- Sc3In2N5 (Immm), (010) surface, 6.9 Å film: GGA-PBE calculated band gap 0.9 eV
- WMo3 (P4/mmm), Nb substituting for W, under +1.5% of biaxial strain in the (001) plane, 25% Nb: GGA-PBEsol lattice constant a 3.181 Å, lattice constant c 6.239 Å, mean distance from the doped site to its 8 nearest neighbours 2.751 Å, change in volume per atom 0.360 %
- Zn<sub>2</sub>TeSe (P-4m2, tetragonal): r²SCAN volume 26 Å³/atom
- scheelite-type CaSeO<sub>4</sub>, fluorine substituting for oxygen, 1 out of 16: r²SCAN substitution energy -0.7 eV